Simulation summary

formula	symmetry	system	method	remark	theoretical lowest direct band-gap energy E$_{dir}$ [eV]	measured
LiSbTe$_{2}$	P-3m1	-	HSE06@PBE	-	1.123	-
SnPtS$_{4}$	C2/m	2D form, 1-layer	rev-vdW-DF2	-	1.702	-
ordered SnS$_{0.5}$Se$_{1.5}$	Pm	-	PBE+D3	-	0.753	-
cuprite cuprous oxide	-	(111) surface, 12.2 Å thick layer	PBEsol	-	0.491	bulk Cu2O (cuprite, Pn-3m): band gap = 2.06 eV
wurtzite Si$_{0.5}$Ge$_{0.5}$	-	(11-20) surface, H-passivated thin film, t = 3.9 Å	HSE06@PBE	-	4.065	-
ordered In$_{0.2}$Ga$_{0.4}$Al$_{0.4}$P	R3m	(11-20) surface, 5.9 Å thick layer	PBEsol	-	0.529	-
Hg$_{3}$S$_{2}$Se	I-4m2	(100) surface, 4.2 Å thick layer	PBE	-	1.300	-
AgAlCl4	C2/m	sheet, 3 layers	LDA	-	2.869	-
GST124	R3m	2D form, number of layers: 2	SCAN	doubtful: the gap is so narrow that the bands may be crossed or inverted	0.048	-
chalcopyrite AgAlSe2	I-42d	(110) surface, 8.5 Å film	r2SCAN	-	2.286	bulk AgAlSe2 (chalcopyrite, I-42d): band gap = 2.55 eV
CdCl2-type cadmium bromide	R-3m	-	r2SCAN+D3(BJ)	-	3.622	band gap = 4.5 eV
sodium chloride	-	(110) surface, 10.1 Å thick layer	PBE+rVV10L	-	4.152	bulk NaCl (rock-salt, Fm-3m): band gap = 8.5 eV (approximate)